DFT results

ordered Ba₀.₅Sr₀.₅TiO₃ [Fm3̄m] by PBE → highest zone-centre vibration of the computed cell 749.5 cm⁻¹
ordered Zn₀.₅Cd₀.₅GeP₂ [I4̄] by SevenNet-0 (machine-learned potential) → highest zone-centre vibration of the computed cell 324.9 cm⁻¹, energy of mixing from CdGeP2 and ZnGeP2 in the I-42d structure 7.609 meV/atom
ordered Sc₀.₇₅Al₀.₂₅N [P4̄3m] by MACE-MPA-0 (machine-learned potential) → highest zone-centre vibration of the computed cell 589.8 cm⁻¹, energy of mixing from AlN and ScN in the F-43m structure 87.53 meV/atom
Ba2SrCaZr4O12 [I4/mmm] by SevenNet-0 (machine-learned potential) → highest zone-centre vibration of the computed cell 813.5 cm⁻¹
ordered CuI₀.₇₅Cl₀.₂₅ [P4̄3m] by PBEsol → highest zone-centre vibration of the computed cell 194.7 cm⁻¹, energy of mixing from CuI and CuCl in the F-43m structure 21.50 meV/atom
ordered InSb₀.₂₅As₀.₇₅ [P4̄3m] by PBE+D3(BJ) (remark: doubtful) → highest zone-centre vibration of the computed cell 201.8 cm⁻¹
Li₂ClF [P4/mmm] by r2SCAN → highest zone-centre vibration of the computed cell 513.1 cm⁻¹
ScInN2 [P4/mmm] by r2SCAN → highest zone-centre vibration of the computed cell 526.4 cm⁻¹, energy of mixing from ScN and InN in the Fm-3m structure 60.77 meV/atom
TiPbO₃ [R3m] by PBE → highest zone-centre vibration of the computed cell 770.6 cm⁻¹
TiSiCO6 [P2] by SevenNet-l3i5 (machine-learned potential) → highest zone-centre vibration of the computed cell 1186 cm⁻¹
Si₄GeC₃ [P4̄3m] by PET-MAD-S 1.6 (machine-learned potential) → highest zone-centre vibration of the computed cell 704.4 cm⁻¹, energy of mixing from SiGe and SiC in the F-43m structure 417.4 meV/atom
GaBAl₆N₈ [Pm] by PET-OMAD-S (machine-learned potential) → highest zone-centre vibration of the computed cell 942.9 cm⁻¹
zircon-type VLuO₄ by PET-OMat-S (machine-learned potential) → highest zone-centre vibration of the computed cell 879.0 cm⁻¹
Bi₂Pt₂ScY [P4̄m2] by r2SCAN → highest zone-centre vibration of the computed cell 212.3 cm⁻¹, energy of mixing from YPtBi and ScPtBi in the F-43m structure 9.552 meV/atom
Na4Zn4SiCSe2 [I4mm] by MACE-MPA-0 (machine-learned potential) → highest zone-centre vibration of the computed cell 464.6 cm⁻¹, energy of mixing from Na2Zn2CSe and Na2Zn2SiSe in the P4mm structure 4.352 meV/atom
zinc-blende ScN [F4̄3m] by PBEsol → highest zone-centre vibration of the computed cell 610.8 cm⁻¹